Computed values

At the DFT-HSE06 level, a 2D sheet of AgBiCl₄ shows a calculated band-gap energy of 2.97 eV.

At the HSE06@PBE level, MgTaNbO₆ in P4₂nm (+0.75% (001) biaxial strain) shows a calculated band-gap energy of 4.41 eV.